crystal & space group & system & method & result \\
\hline
TaNbRu6 & Fm-3m & - & revTPSS & mean atomic volume 14.3 Å3/atom \\
AcAsSe(100) & Pnma, No. 62 & - & r2SCAN & surface energy per unit area 0.60 J/m2 \\
Y(BF4)3 & P3121, No. 152 & - & r2SCAN & mean atomic volume 16.9 Å3/atom \\
Zr7Nb2N9 & Fm-3m & no spin & r2SCAN & mean atomic volume 11.8 Å3/atom \\